{"compound": "Pt2CuIn", "space_group": "I4/mmm", "method": "OFR2", "remark": "doubtful: it includes the strain energy of another functional's geometry", "ΔH_f [eV atom⁻¹]": -0.40}
{"compound": "Ag3Na3Sb2", "space_group": "R-3m", "method": "MS2", "ΔH_f [eV atom⁻¹]": -0.25}